- hydroxylated monoclinic HfO2(-111) surface (2.3 terminal OH/nm², 2.3 bridging OH/nm²), surface Hf atom (bonded to 6 O, and to Cl of the adsorbate; 1.6 Å below the adsorbate-free surface's top heavy atom; one of 2 alike) beside the adsorbed product of the step O-H* + SiCl4 → O-SiCl3* + HCl, surface coverage 0.76 nm⁻²: PBEsol ΔSCF on r²SCAN+rVV10 geometries (remark: its lab check passed, but had no case like this; the product may have lower forms; less sure for a transition metal in a compound) Hf 4f7/2 relative binding energy (substrate line set to zero) 0.22 eV
- 0.5 ML O(3-fold hollow)/Mo(110)-(2×1), Hf atom (in C6H18HfN3; bonded to 3 N, and to 2 O of the surface) of reacted Hf(NMe2)4 (split into C6H18HfN3 (on Mo and O) and C2H6N (on Mo)), surface coverage 0.89 nm⁻²: PBEsol ΔSCF on r²SCAN+rVV10 geometries (remark: not checked against measurements; other products may be lower; less sure for a transition metal in a compound) core-level Hf 4f7/2 binding-energy shift (relative to Hf bonded to 4 N in gaseous Hf(NMe2)4, after adding the adsorbate-free surface's work function) 0.50 eV
- bare α-Al2O3(0001), Hf atom (bonded to 4 N, and to 3 O of the surface) of intact adsorbed Hf(NEtMe)4, coverage 0.73 per nm²: HSE06 ΔSCF on r²SCAN+rVV10 geometries (remark: not checked against measurements; less sure for a transition metal in a compound) ΔEB(Hf 4f7/2) relative to Hf with 4 N nearest neighbors in gas-phase Hf(NEtMe)4 1.87 eV
- a-Si3N4 with 4.3 NH2/nm² and 4.3 NH/nm², Hf atom (bonded to 4 I, and to 2 N of the surface) of intact adsorbed HfI4, surface coverage 0.86 nm⁻²: r²SCAN ΔSCF on r²SCAN+rVV10 geometries (remark: not checked against measurements; one small patch, and a learned potential made the glass; the surface is metastable, as it has a lower form; at best metastable, as a reacted form is lower; less sure, as electrons probably drifted into a level that the hole pulls down; less sure for a transition metal in a compound) XPS chemical shift of Hf 4f7/2 vs. Hf bonded to 4 I in HfI4(g) -2.41 eV, final-state term of ΔBE(Hf 4f7/2) vs. gas-phase HfI4 (reference Hf bonded to 4 I) -0.99 eV
- bare Rh(111) slab, Hf atom (in C6H18HfN3; bonded to 3 N, and to 3 Rh of the surface) of the adsorbed product of the step Hf(NMe2)4 → Hf(NMe2)3* + NMe2*, surface coverage 1.01 nm⁻²: PBEsol ΔSCF on r²SCAN+rVV10 geometries (remark: not checked against measurements; the product may have lower forms; less sure for a transition metal in a compound) core-level Hf 4f7/2 binding-energy shift (relative to Hf bonded to 4 N in gaseous Hf(NMe2)4, after adding the adsorbate-free surface's work function) 0.13 eV
- amorphous SiO2 with 4.1 OH groups/nm², Hf atom (in Br2Hf; bonded to 2 Br, and to 2 O of the surface) of the adsorbed product of the step O-H* + O-HfBr3* → (O)2HfBr2* + HBr (earlier: HfBr4 binds at O-H and loses Br as HBr), surface coverage 0.69 nm⁻²: PBEsol ΔSCF on r²SCAN+rVV10 geometries (remark: not checked against measurements; one small patch, and a learned potential made the glass; the surface is metastable, as it has a lower form; the product may have lower forms; less sure for a transition metal in a compound) XPS chemical shift of Hf 4f7/2 vs. Hf bonded to 4 Br in HfBr4(g) -0.72 eV
- Si(100)-(2×1), with one Cl on each dimer atom, Hf atom (in C4H12HfO4; bonded to 4 O, and to 2 Cl of the surface) of reacted Hf(OMe)4 (turned into C4H12Cl2HfO4 (with Cl2 from the slab, on Si)), coverage 0.85 per nm²: HSE06 ΔSCF on r²SCAN+rVV10 geometries (remark: not checked against measurements; other products may be lower; less sure for a transition metal in a compound) core-level Hf 4f7/2 binding-energy shift (relative to Hf bonded to 4 O in gaseous Hf(OMe)4) 0.33 eV
- bare Cu(111), Hf atom (bonded to 4 I, and to 4 Cu of the surface) of intact adsorbed HfI4, coverage 1.14 per nm²: r²SCAN ΔSCF on r²SCAN+rVV10 geometries (remark: not checked against measurements; less sure for a transition metal in a compound) Hf 4f7/2 BE shift from Hf with 4 bonded I neighbors in HfI4 vapor (WF of the adsorbate-free surface added) -2.61 eV, initial-state Hf 4f7/2 CLS vs Hf bonded to 4 I in HfI4(g), after adding Φ of the adsorbate-free surface -0.05 eV, screening contribution to the Hf 4f7/2 binding energy shift with respect to Hf bound to 4 I in gaseous HfI4, with the work function of the adsorbate-free surface added -2.56 eV
- bare W(110) slab, Hf atom (in C10H9ClHf; bonded to 10 C and Cl, and to 3 W of the surface) of reacted HfCp2Cl2 (split into C10H9ClHf (on W), H (on W) and Cl (on W)), surface coverage 0.88 nm⁻²: RPBE ΔSCF on r²SCAN+rVV10 geometries (remark: not checked against measurements; other products may be lower; less sure for a transition metal in a compound) core-level Hf 4f7/2 binding-energy shift (relative to Hf bonded to 2 Cl and 10 C in gaseous HfCp2Cl2, after adding the adsorbate-free surface's work function) -1.89 eV
- bare NiSi(010), in the setting Pnma, whose b is the shortest axis, Hf atom (bonded to 4 Cl, and to 2 Ni and Si of the surface) of intact adsorbed HfCl4, coverage 0.89 per nm²: r²SCAN ΔSCF on r²SCAN+rVV10 geometries (remark: not checked against measurements; the thin slab distorts; the surface is metastable, as it has a lower form; less sure for a transition metal in a compound) Hf 4f7/2 BE shift from Hf with 4 bonded Cl neighbors in HfCl4 vapor (WF of the adsorbate-free surface added) -3.25 eV, initial-state Hf 4f7/2 CLS vs Hf bonded to 4 Cl in HfCl4(g), after adding Φ of the adsorbate-free surface -0.37 eV, screening contribution to the Hf 4f7/2 binding energy shift with respect to Hf bound to 4 Cl in gaseous HfCl4, with the work function of the adsorbate-free surface added -2.88 eV
- TiN(111) covered by 2/3 ML O + 1/3 ML OH, both on the N sites that continue the bulk lattice, Hf atom (in C6H18HfN3; bonded to 3 N, and to O of the surface) of the adsorbed product of the step O-H* + Hf(NMe2)4 → O-Hf(NMe2)3* + HNMe2, surface coverage 1.08 nm⁻²: RPBE ΔSCF on r²SCAN+rVV10 geometries (remark: not checked against measurements; an idealized termination; the product may have lower forms; the hole is probably overscreened in this small cell; less sure for a transition metal in a compound) core-level Hf 4f7/2 binding-energy shift (relative to Hf bonded to 4 N in gaseous Hf(NMe2)4, after adding the adsorbate-free surface's work function) -0.75 eV
- TiO2(001) (anatase, hydroxylated, terminal OH at 4.7 nm⁻²), Hf atom (in Cl3Hf; bonded to 3 Cl, and to 2 O of the surface) of the adsorbed product of the step O-H* + HfCl4 → O-HfCl3* + HCl, surface coverage 0.78 nm⁻²: PBEsol ΔSCF on r²SCAN+rVV10 geometries (remark: not checked against measurements; the real surface's full reconstruction is left out; the product may have lower forms; less sure for a transition metal in a compound) XPS chemical shift of Hf 4f7/2 vs. Hf bonded to 4 Cl in HfCl4(g) -1.95 eV
- AlN(10-10) fully covered with Al-NH2 and N-H groups (one NH2 per top Al, one H per top N), Hf atom (in Cl3Hf; bonded to 3 Cl, and to 2 N of the surface) of the adsorbed product of the step N-H* + HfCl4 → N-HfCl3* + HCl, surface coverage 1.08 nm⁻²: r²SCAN ΔSCF on r²SCAN+rVV10 geometries (remark: not checked against measurements; the product may have lower forms; less sure for a transition metal in a compound) XPS chemical shift of Hf 4f7/2 vs. Hf bonded to 4 Cl in HfCl4(g) -3.70 eV, initial-state component of the Hf 4f7/2 binding energy shift with respect to Hf coordinated by 4 Cl atoms in gaseous HfCl4 -2.57 eV, final-state term of ΔBE(Hf 4f7/2) vs. gas-phase HfCl4 (reference Hf bonded to 4 Cl) -1.13 eV
- bare Al(111) slab, Hf atom (in C6H18HfN3; bonded to 3 N, and to 3 Al of the surface) of the adsorbed product of the step Hf(NMe2)4 → Hf(NMe2)3* + NMe2*, surface coverage 0.91 nm⁻²: r²SCAN ΔSCF on r²SCAN+rVV10 geometries (remark: not checked against measurements; the product may have lower forms; less sure for a transition metal in a compound) core-level Hf 4f7/2 binding-energy shift (relative to Hf bonded to 4 N in gaseous Hf(NMe2)4, after adding the adsorbate-free surface's work function) -0.77 eV, initial-state part of the Hf 4f7/2 shift (relative to Hf bonded to 4 N in gaseous Hf(NMe2)4, after adding the adsorbate-free surface's work function) 1.76 eV, final-state (screening) part of the Hf 4f7/2 shift (relative to Hf bonded to 4 N in gaseous Hf(NMe2)4, after adding the adsorbate-free surface's work function) -2.53 eV
- gaseous tetramethoxohafnium (Hf(OMe)4), Hf atom (bonded to 4 O), isolated molecular species: RPBE ΔSCF on r²SCAN+rVV10 geometries (remark: its lab check passed, but lacked some of these elements; less sure for a transition metal in a compound) XPS chemical shift of Hf 4f7/2 vs. Hf bonded to 4 Cl in HfCl4(g) -2.67 eV
- Ir(111) with one fcc-bound O atom per four top-layer Ir atoms (2×2 periodicity), Hf atom (bonded to 4 N, and to O and Ir of the surface) of intact adsorbed Hf(NMe2)4, surface coverage 0.98 nm⁻²: PBEsol ΔSCF on r²SCAN+rVV10 geometries (remark: not checked against measurements; less sure for a transition metal in a compound) core-level Hf 4f7/2 binding-energy shift (relative to Hf bonded to 4 N in gaseous Hf(NMe2)4, after adding the adsorbate-free surface's work function) 0.81 eV